Computed values

1. K8MnGa4Al3O16(OH)4 (P1): HSE06 theoretical least direct gap 1.67 eV, theoretical band gap with spin-orbit coupling 1.58 eV
2. 1T-titanium ditelluride: optB86b-vdW density 6.34 g/cm³, energy above competing phases -28 meV/atom, states at Fermi level 0.50 per eV per atom; vs experiment: density = 6.28 g/cm³
3. Ta<sub>2</sub>PtSn<sub>3</sub> (P-4m2): r2SCAN net magnetic moment 0.0 μB/atom
4. CuGeC (C2): r2SCAN net magnetic moment 0.0 μB/atom
5. Ca<sub>3</sub>Ti<sub>2</sub>VN<sub>6</sub> (P2<sub>1</sub>/m): r2SCAN shear modulus 62 GPa, Young's modulus 161 GPa
6. Hf<sub>9</sub>Zr<sub>5</sub>Ge<sub>2</sub>O<sub>32</sub> (P-42m): r2SCAN shear modulus 76 GPa, Young's modulus 203 GPa
7. NaV<sub>6</sub>O<sub>15</sub> (Cm): r2SCAN (remark: the magnetic order is undecided) largest atomic moment 0.23 μB, magnetisation 0.04 T, size of the spin polarisation at Fermi level 100 %, lead of parallel spins over the best other order 0.0 meV per magnetic atom
8. AlHf<sub>3</sub>N<sub>5</sub> (R-3m): r2SCAN density 9.61 g/cm³, energy above competing phases 145 meV/atom, cohesive energy 6.86 eV/atom, states at Fermi level 0.04 per eV per atom